[DFT (PBEsol)] cubic Co4Al3Si (Im-3m, cubic): mixing energy relative to CoSi and CoAl in the Pm-3m structure = -31.79 meV atom⁻¹, VRH Poisson's ratio = 0.293, polycrystalline longitudinal sound velocity = 7.188 km s⁻¹, shear sound speed (polycrystalline) = 3.887 km s⁻¹, Debye temperature derived from elastic moduli = 580.9 K